DFT results

Q: What does r2SCAN give for In (I4/mmm) (body-centred tetragonal structure, in shear on (011) along [1-11], other stresses relaxed) (remark: in r2SCAN the structure is unstable, or nearly so, even before it's strained)?
A: The distance between the In-In neighbours that the load stretches most (at 7.4% shear strain) is 3.556 Å, the distance between the In-In neighbours that the load stretches most (at 7.9% shear strain) is 3.564 Å, the distance between the In-In neighbours that the load stretches most (at 8.8% shear strain) is 3.582 Å and the distance between the In-In neighbours that the load stretches most (at 10.5% shear strain) is 3.618 Å.